First-principles data

Fr4SnPo2Se (space group Cm) | r²SCAN+rVV10 | formation energy -0.94 eV per atom
Sc5SnS4 (space group R-3m) | DFT (PBE) | formation energy -1.63 eV per atom
CrSeI (space group I4_1md) | DFT (r2SCAN) | density 5.37 g/cm³ | energy above competing phases 42 meV/atom | cohesive energy 3.14 eV/atom
BaSr3S4 (space group I4/mmm) | DFT (r2SCAN) | volume 29.1 Å³ per atom